Calculated properties

| formula | symmetry | method | average volume per atom [Å^3/atom] |
|---|---|---|---|
| vanadium tribromide (VBr₃) | C2/c | HSE06 | 36.1 |
| Hf₁₁Ge₅O₃₂ | P4̄ | HSE06 | 10.7 |